{"formula": "the reaction AlH3(N(CH3)3)* → AlH3* + N(CH3)3* on Al/Ni-terminated NiAl(110) precovered with 3.0 Me-amd per nm²", "case": "1.64 nm² cell, Me-amd: N,N'-dimethylacetamidinate", "xc": "r2SCAN+rVV10//rev-vdW-DF2", "remark": "the same calculation in rev-vdW-DF2 missed its lab check on clean surfaces' barriers; getting through the layer probably has a higher barrier", "activation energy from the adsorbed reactant [eV]": 0.17, "transition-state energy referenced to the vapor-phase reactant [eV]": -0.26}
{"formula": "reaction Ru(CH2CHCHCH2)(PhEt)* → Ru(CH2CHCHCH)(PhEt)* + H* on Ru(10-15) precovered with 5.9 NH per nm²", "case": "1.69 nm² cell, PhEt: ethylbenzene", "xc": "rev-vdW-DF2", "remark": "this method missed its lab check on clean surfaces' barriers; the layer rearranges into a higher form than its reference, and a lower one may exist; the search may have missed a lower arrangement of the layer", "activation energy from the adsorbed reactant [eV]": 0.74, "transition-state energy referenced to the vapor-phase reactant [eV]": -2.14}
{"formula": "the reaction Ta((CH3)3CN)(N(CH3)2)3* → Ta(CH3C(CH2)(CH3)N)(N(CH3)2)3* + H* on N-terminated ε-TaN(10-11)", "xc": "optB88-vdW//rev-vdW-DF2", "remark": "the same calculation in rev-vdW-DF2 missed its lab check", "activation energy from the adsorbed reactant [eV]": 0.52, "transition-state energy referenced to the vapor-phase reactant [eV]": -3.79}
{"formula": "reaction CoCp(CO)2* → Co(CO)2* + (Cp)* on Si-terminated CoSi2(111) precovered with 6.1 I per nm²", "case": "1.49 nm² cell", "xc": "r2SCAN+rVV10//rev-vdW-DF2", "remark": "the same calculation in rev-vdW-DF2 missed its lab check on clean surfaces' barriers; the layer rearranges into a higher form than its reference, and a lower one may exist; the search may have missed a lower arrangement of the layer; a lower path may have been missed; only an estimate, as no saddle converged; DFT didn't follow the whole path", "activation energy from the adsorbed reactant [eV]": 1.57, "transition-state energy referenced to the vapor-phase reactant [eV]": 0.98}
{"formula": "(CH₃)₂NNH₂(a) → N(CH₃)₂(a) + NH₂(a) on Mo(110) precovered with 2.7 × 10¹⁴ CH₂CHCH₂/cm²", "case": "1.12 nm² cell", "xc": "optB88-vdW//rev-vdW-DF2", "remark": "the same calculation in rev-vdW-DF2 missed its lab check on clean surfaces' barriers; the layer rearranges into a higher form than its reference, and a lower one may exist", "activation energy from the adsorbed reactant [eV]": 0.27, "transition-state energy relative to that on the clean surface, both referenced to the gas phase [eV]": 0.69}
{"formula": "the reaction CHCNH2* → CHCNH* + H* on Al/Cu-terminated η2-CuAl(001) (axes b < c < a)", "xc": "RPBE//rev-vdW-DF2", "activation energy from the adsorbed reactant [eV]": 1.73, "transition-state energy referenced to the vapor-phase reactant [eV]": -0.23}
{"formula": "the reaction Al(CH3)3Cl* → Al(CH3)3* + Cl* on Al-terminated Ni2Al3(10-11)", "xc": "rev-vdW-DF2", "remark": "this method missed its lab check; the saddle has no imaginary mode on a rigid slab; an earlier saddle may be higher", "activation energy from the adsorbed reactant [eV]": 0.14}
{"formula": "the reaction SiI3OH* → SiI3* + OH* on Mo/Si-terminated tetragonal MoSi2(110)", "xc": "rev-vdW-DF2", "remark": "this method missed its lab check", "activation energy from the adsorbed reactant [eV]": 1.24, "transition-state energy referenced to the vapor-phase reactant [eV]": -1.78}
{"formula": "decomposition of adsorbed Si₃H₈ to adsorbed SiH₃SiH₂SiH₂ and adsorbed H on silicon-terminated tetragonal WSi₂(112) with 14.5 extra silicon atoms preadsorbed per square nanometer", "case": "1.24 nm² cell", "xc": "optB88-vdW//rev-vdW-DF2", "remark": "the same calculation in rev-vdW-DF2 missed its lab check on clean surfaces' barriers; the surface itself rearranges; the layer rearranges into a lower form than its reference; an adsorbed state may be short-lived; the barrier may be far too high, as the path may not begin at the reactant's lowest pose; the search may have missed a lower arrangement of the layer", "activation energy from the adsorbed reactant [eV]": 0.71}
{"formula": "surface reaction SiH₂CH₂CHCH₂(a) → CH₂CHCH₂(a) + SiH₂(a) on NiSi(010) terminated by both Ni and Si atoms (cell with b < a < c)", "xc": "RPBE//rev-vdW-DF2", "activation energy from the adsorbed reactant [eV]": 0.87}
{"formula": "CH₃OH(ads) → CH₃O(ads) + H(ads) on MeCp-covered Rh(211) (1.7 MeCp/nm²)", "case": "1.78 nm² cell", "xc": "rev-vdW-DF2", "remark": "this method missed its lab check on clean surfaces' barriers; the layer has a lower arrangement that the search missed", "activation energy from the adsorbed reactant [eV]": 0.57, "reverse reaction barrier with respect to separately adsorbed products [eV]": 1.05}
{"formula": "loss of one H atom from adsorbed CHNH₂ to the Al/Ru-terminated RuAl(110) surface, leaving CHNH* and H*", "xc": "rev-vdW-DF2", "remark": "this method missed its lab check", "activation energy from the adsorbed reactant [eV]": 0.93}
{"formula": "surface reaction SiH₂Cl₂* → SiH₂Cl* + Cl* on CoSi (100), Co/Si-terminated, carrying 1.9 EtCp per nm² beforehand", "case": "1.56 nm² cell", "xc": "rev-vdW-DF2", "remark": "this method missed its lab check on clean surfaces' barriers; it may split as it lands; the barrier may be too high, as the path starts above the reactants' lowest state", "activation energy from the adsorbed reactant [eV]": 0.68}
{"formula": "H-transfer step from adsorbed CH₃C(C)OH to the Ir(100) surface, CH₃C(C)OH* → CH₂C(C)OH* + H*", "xc": "RPBE//rev-vdW-DF2", "activation energy from the adsorbed reactant [eV]": 1.16}
{"formula": "reaction Cu(iPr-amd)* → Cu(CH3CH(CH2)NC(CH3)NCH(CH3)CH3)* + H* on Al-terminated θ-CuAl2(001) precovered with 0.5 iPr-amd per nm²", "case": "1.83 nm² cell, iPr-amd: N,N'-diisopropylacetamidinate", "xc": "optB88-vdW//rev-vdW-DF2", "remark": "the same calculation in rev-vdW-DF2 missed its lab check on clean surfaces' barriers; the surface itself rearranges", "activation energy from the adsorbed reactant [eV]": 1.49, "transition-state energy referenced to the vapor-phase reactant [eV]": -2.96, "transition-state energy relative to that on the clean surface, both referenced to the gas phase [eV]": -0.03}
{"formula": "Al(C₂H₅)I₂* → Al(C₂H₅)I* + I* on D0₂₃-ZrAl₃(110), Al-terminated", "xc": "r2SCAN+rVV10//rev-vdW-DF2", "remark": "the same calculation in rev-vdW-DF2 missed its lab check", "activation energy from the adsorbed reactant [eV]": 0.10, "transition-state energy referenced to the vapor-phase reactant [eV]": -2.18}
{"formula": "loss of one H atom from adsorbed SiH₂I to the Si/Ti-terminated Ti₅Si₃(0001) surface, leaving SiHI* and H*", "xc": "optB88-vdW//rev-vdW-DF2", "remark": "the same calculation in rev-vdW-DF2 missed its lab check; the program warned about an electronic state", "activation energy from the adsorbed reactant [eV]": 0.37}
{"formula": "loss of one H atom from adsorbed Hf(NH)I₃ to the Hf/N-terminated HfN(100) surface, leaving HfNI₃* and H*", "xc": "rev-vdW-DF2", "remark": "this method missed its lab check", "activation energy from the adsorbed reactant [eV]": 1.78}
{"formula": "reaction Ti(N(CH3)2)2Cl2* → Ti(N(CH3)2)2Cl* + Cl* on Si-terminated C54-TiSi2(111) precovered with 7.3 CH3 per nm²", "case": "1.36 nm² cell", "xc": "RPBE//rev-vdW-DF2", "remark": "the surface itself rearranges; the layer rearranges into a lower form than its reference; an adsorbed state may be short-lived; the layer has a lower arrangement that the search missed; counts from the reactant's rearranged layer; the top may be too high, as its layer is in a higher form than the reactant's; may include a further rebuilding of the surface; the reactant is unbound in this method, so this means little", "activation energy from the adsorbed reactant [eV]": 2.56}
{"formula": "the reaction SiH2Cl2* → SiHCl2* + H* on Si-terminated NbSi2(10-12) precovered with 7.8 CH3O per nm²", "case": "1.53 nm² cell", "xc": "RPBE//rev-vdW-DF2", "remark": "the surface itself rearranges; an adsorbed state may be short-lived; it may split as it lands; the saddle has no imaginary mode on a rigid slab; the layer rearranges into a higher form than its reference, and a lower one may exist; the reactant is unbound in this method, so this means little", "activation energy from the adsorbed reactant [eV]": 2.77}
{"formula": "the reaction Si3H8* → SiH3SiHSiH3* + H* on Si-terminated IrSi(011) (axes b < a < c) precovered with 4.4 PF3 per nm²", "case": "1.57 nm² cell", "xc": "optB88-vdW//rev-vdW-DF2", "remark": "the same calculation in rev-vdW-DF2 missed its lab check on clean surfaces' barriers", "activation energy from the adsorbed reactant [eV]": 1.31, "transition-state energy referenced to the vapor-phase reactant [eV]": 0.74}
{"formula": "reaction Ta(N(CH3)2)2* → Ta(N(CH3)2)* + N(CH3)2* on Al-terminated Al3Ta(110) precovered with 17.2 Al per nm²", "case": "1.4 nm² cell", "xc": "rev-vdW-DF2", "remark": "this method missed its lab check on clean surfaces' barriers; a lower path, on which other bonds change too, may exist", "activation energy from the adsorbed reactant [eV]": 0.90}
{"formula": "CCHCO* fragmentation step giving CHC* + CO* on an Pt(111) slab", "xc": "optB88-vdW//rev-vdW-DF2", "remark": "the same calculation in rev-vdW-DF2 missed its lab check", "activation energy from the adsorbed reactant [eV]": 0.85}